compound	symmetry	system	theory	remark	D(E) averaged from about 0.4 eV below to about 0.4 eV above E_F [states/eV per atom]
C15 YIr2	Fd-3m	neutral H interstitial, 24-atom cell	DFT-PBE	doubtful: the average over energy may be far from the value at the Fermi level itself, and can even change the other way	0.691
tetragonal LaIrGe	I41md, #109	point defect Cd_Ir, on 1 of 10 sublattice sites	DFT-PBEsol	-	0.680
D023 ZrAl3	I4/mmm	Y substituting for Zr, 25% Y	DFT-PBE	-	0.290
Sr2Sc2CAs2	P-6m2	-	r²SCAN+rVV10	-	0.209